{"formula": "wurtzite Zn0.67Mg0.33O with aluminum substituted on 12.5% of cation sites and a compensating cation-vacancy concentration of 6.25% of cation sites", "case": "0 GPa, Zn23Mg16Al6O48 quasirandom supercell, single configuration", "xc": "DFT-HSE06", "remark": "this method missed its lab check", "calculated band gap (counting any defect levels) [eV]": 3.12}
{"formula": "perovskite SrTiO3/BaZrO3 (001) superlattice", "case": "1/1 cation-layer stacking, stress-free Pc structure", "xc": "HSE06 on r²SCAN+rVV10 geometries", "remark": "not checked against measurements", "calculated band gap [eV]": 4.26}
{"formula": "polar orthorhombic (Pca21) Hf0.5Zr0.5O2 with Ba on 3.12% of the cation sites and compensating vacancies on 1.56% of the O sites", "case": "(111) film at +1% biaxial strain, one quasi-random Zr16Hf15BaO63 cell", "xc": "DFT-PBEsol", "remark": "not checked against measurements", "calculated band gap (counting any defect levels) [eV]": 3.78}
{"formula": "o-Hf0.75Zr0.25O2 (Pca2₁, polar) with 1.56% of O sites vacant and uncompensated", "case": "0 GPa, Hf24Zr8O63 quasirandom supercell, single configuration", "xc": "DFT-PBEsol", "remark": "not checked against measurements", "calculated band gap (counting any defect levels) [eV]": 1.44}
{"formula": "wurtzite GaN with Be on 2.08% of the cation sites and O on 2.08% of the anion sites", "case": "stress-free, one quasi-random Ga47BeN47O cell, lowest unconstrained path found for polarization reversal in 48 formula units", "xc": "HSE06 on r²SCAN+rVV10 geometries", "calculated band gap (at the transition state) [eV]": 3.12}
{"formula": "t-phase HfO2 (space group P42/nmc) with 12.5 cation% Ce", "case": "in-plane lattice fixed to the polar phase's (111) plane at -2% biaxial strain, most stable orientation of this phase, one Hf28Ce4O64 special quasirandom structure", "xc": "DFT-PBEsol", "remark": "not checked against measurements; the tetragonal cell is distorted, and is tetragonal only on average", "calculated band gap (counting any defect levels) [eV]": 2.13}
{"formula": "antipolar orthorhombic Pbca ZrO2", "case": "in-plane lattice fixed to the polar phase's (111) plane at -1% biaxial strain, most stable orientation of this phase", "xc": "HSE06 on r²SCAN+rVV10 geometries", "remark": "not checked against measurements", "calculated band gap [eV]": 5.51}
{"formula": "tetragonal (P42/nmc) ZrO2 with La on 3.12% of the cation sites, Y on 3.12% of the cation sites and compensating vacancies on 1.56% of the O sites", "case": "stress-free, one quasi-random Zr30LaYO63 cell", "xc": "DFT-HSE06", "remark": "not checked against measurements", "calculated band gap (counting any defect levels) [eV]": 5.67}